{"compound": "β-quartz silica", "method": "DFT-PBE", "calculated band gap [eV]": 5.6, "experiment": "SiO2 (quartz, P3121): band gap 9.0 eV (approximate)"}
{"compound": "fcc nickel", "method": "optB86b-vdW", "θ_D from the mean sound velocity [K]": 492.5, "experiment": "Debye temperature 450 K (low-temperature value)"}